Calculated properties

The (100) face of lead zirconium oxide Pb2ZrO6 (P4_2/mnm) was studied in r2SCAN, where its surface energy equals 1.08 J m⁻².
Within HSE06, the lanthanum vanadium oxide La3VO7 (P6_3) is found to have a calculated band-gap energy of 4.26 eV.
The (301) face of yttrium palladium silicide YPd2Si (Pnma) was studied in PBEsol, where its workfunction equals 4.08 eV.
intermetallic Sc4NiAu3Pb4 (I-42m) was studied in r2SCAN, where its net magnetic moment μ equals 0.00 μB/atom.